Calculated properties

LDA predicts that K<sub>5</sub>NaSb<sub>2</sub> in P3m1 has an average electron effective mass of 0.11 mₑ.